Computed values

SbGaO3 in Pm-3m
functional: mBJ
electron effective mass: 0.22 electron masses

PbSrPBr in R3m, on the lattice of BaSrPBr
functional: PET-OMat-S (machine-learned potential)
bulk modulus: 9 GPa

Be3MoN3 in Cmcm
functional: DFT (r2SCAN)
volume: 10.1 Å³ per atom

PbSi7C3Ge5 in R3m, at p = 4 GPa
functional: hybrid DFT (HSE06)
volume: 17.3 Å³ per atom

CuCr5 in P4/mmm
functional: DFT (PBEsol)
density of states within about 0.2 eV of the Fermi level: 0.961 states/eV per atom
shear modulus (Hill average): 94.70 GPa
Young's modulus (Hill average): 252.4 GPa
elastic constant C11: 401.0 GPa
elastic constant C12: 169.1 GPa
elastic constant C13: 208.5 GPa

anatase titanium dioxide
functional: BLYP
electron effective mass: 0.61 electron masses
experiment: electron mass 1 m_e (anatase, approximate)

MgSiBi2 in P4/mmm
functional: PET-OMat-S (machine-learned potential)
shear modulus (Hill average): 9.15 GPa
Young's modulus (Hill average): 25.91 GPa
elastic constant C11: 63.81 GPa
elastic constant C12: 47.94 GPa
elastic constant C13: 43.18 GPa
elastic constant C33: 66.31 GPa

MnLa3Mg in Pm-3m
functional: r2SCAN-L
formation energy: 0.12 eV per atom

HgSnSeTe in Amm2, on the lattice of PbSnSeTe
functional: r2SCAN+rVV10
density of states within about 0.2 eV of the Fermi level: 0.477 states/eV per atom
mean Fermi velocity: 5.236 10⁵ m/s

Ir3Fe in Pm-3m
functional: DFT (PBEsol)
volume: 13.2 Å³ per atom

GeBiSbS4, sheet
functional: HSE06@PBE
ionization energy: 5.91 eV

Pb3SnSe2Te2 in P4/mmm, -0.75% uniaxial strain along [110]
functional: GFN1-xTB (tight binding)
energy relative to the unstrained cell: 1.562 meV/atom
uniaxial stress, positive in tension: -2.420 GPa

BaSb3 in P21/c
functional: SevenNet-0 (machine-learned potential)
remark: without LO-TO splitting
highest zone-center phonon: 126 cm⁻¹

BiLuBa2O6 in P4/mmm, P4/mmm-ordered, unlike-pair fraction 33%
functional: DFT (r2SCAN)
density: 7.941 g/cm³
mean distance to the nearest neighbour: 2.275 Å

Ga2Ru2Ca3Sr in Cm
functional: PET-OMAD-S (machine-learned potential)
volume: 28.9 Å³ per atom

Mn3As2O8 in P-1
functional: DFT (r2SCAN)
remark: not the ground state
electron effective mass: 0.37 electron masses